First-principles data

AlBN2 (space group R3m), (11-20) surface, 5.7 Å film
functional: PBEsol
ionisation energy: 5.3 eV

chromium orthoborate (space group R$\bar{3}$c, No. 167), N$_{O}$ center, 1 in every 24 substituted
functional: r2SCAN
calculated maximum bandgap in the neighbourhood of the Fermi energy: 1.313 eV
calculated HOMO-LUMO gap: 1.313 eV

CaAg, (001) film, about 14 Å thick
functional: r2SCAN
workfunction: 3.1 eV

BaSrRh4Ge4 (space group C2/m)
functional: PBEsol
lowest optical-branch frequency at the BZ center (negative for an imaginary mode): 64.94 cm^-1